Computed values

MgLa2Zn3Al4 (P-4m2) | optPBE-vdW | density of states within about 0.4 eV of the Fermi level 0.350 states/eV per atom
monoclinic lanthanum vanadate, Er<sub>V</sub>, 1/4 substitution | PBEsol | net spin moment of the cell 3 μB | largest spin moment on one atom 2.994 μB
Zn<sub>2</sub>SnSe<sub>4</sub> (P-42m) | HSE06 | median energy of the optical transitions 6.010 eV
La<sub>3</sub>Cu<sub>4</sub>Al<sub>3</sub>In (R3m) | r²SCAN (remark: doubtful: it includes the strain energy of another functional's geometry) | energy of formation -0.35 eV per atom
In<sub>4</sub>PAs<sub>2</sub>Sb (P-42m), neutral As<sub>Sb</sub>, vs. pure elements, 32 atoms/cell | LDA (remark: doubtful: it includes the strain energy of another functional's geometry) | defect formation energy -0.25 eV
Hg2Zn3Se4Te (Cm), Al substituting for Hg (site 2 of 2), 1 in 6 | vdW-DF2 | calculated gap between filled and empty levels 0.000 eV
AcZnPO (P4/nmm) | PBEsol+U | mean electron mass 0.24 electron masses
Ti<sub>5</sub>Te<sub>4</sub> (I4/m) | SG4 | density of states within about 0.4 eV of the Fermi level 0.808 states/eV per atom
SnTeS<sub>4</sub> (P2/m), two-dimensional crystal, 4-layer stack | r2SCAN+D3(BJ) | ionization potential 6.13 eV
YSc<sub>2</sub>In<sub>3</sub>N<sub>6</sub> (P4/mmm), neutral V<sub>N</sub> (next to 6 In), 48 atoms/cell | HSE06 | calculated gap between filled and empty levels 0.000 eV
CuSnSb (110) surface (F-43m), 11.4 Å slab | r2SCAN+SOC | work function 4.41 eV
Ag<sub>7</sub>Sn (Fm-3m), neutral Ag<sub>i</sub>, 32-site supercell, μ_Sn at the Sn-rich limit | PBEsol+D3(BJ) (remark: doubtful: it includes the strain energy of another functional's geometry) | defect formation energy 1.95 eV